First-principles data

| Compound | Symmetry | System | Functional | Remark | Result |
|---|---|---|---|---|---|
| orthorhombic Sr5Ga2Sb | Fmmm | neutral missing Sr atom (v_Sr) (14-fold site), 32 atoms/cell | r²SCAN+D3(BJ) | - | density of states within about 0.4 eV of the Fermi energy 0.792 states/eV per atom |
| orthorhombic Pd5Au3 | Cmmm | - | DFT-PBEsol | - | density of states within about 0.4 eV of the Fermi energy 1.179 states/eV per atom; Voigt–Reuss–Hill shear modulus 49.25 GPa; Young's modulus (Voigt–Reuss–Hill average) 136.2 GPa; maximum phonon frequency at Γ (simulation cell) 202.6 cm^-1; Voigt-Reuss-Hill Poisson ratio ν_VRH 0.383; v_L (polycrystal) 4.143 km/s |
| cubic CrMnFeGa | F-43m | W substitutional on Mn (W_Mn), sublattice concentration 1/8 | optB86b-vdW | - | density of states within about 0.4 eV of the Fermi energy 1.033 states/eV per atom |
| monoclinic Hf3NbV8 | Cm | neutral interstitial H atom (H_i), 36 atoms/cell | r²SCAN+rVV10+SOC | doubtful: the cells may differ in a second way, such as a distortion that only some of them made, so their differences needn't come from the stated change | density of states within about 0.4 eV of the Fermi energy 1.481 states/eV per atom |